Computed values

Crystal  Space group  System  Functional  Result
Ti$_5$Pd$_3$  P4/mmm, no. 123  neutral Pd$_\text{Ti}$ defect (site 3 of 3), 32-atom supercell  r2SCAN  density of states within about 0.4 eV of the Fermi energy 0.991 states/eV per atom
HfTaB$_4$  P6/mmm, no. 191  -  GAM  density of states within about 0.4 eV of the Fermi energy 0.228 states/eV per atom
HfTi3CN2  P1  -  PBEsol  E$_f$ -1.39 eV atom⁻¹
AuSbTe  C2/c, no. 15  -  HSE12  calculated energy band gap 0.91 eV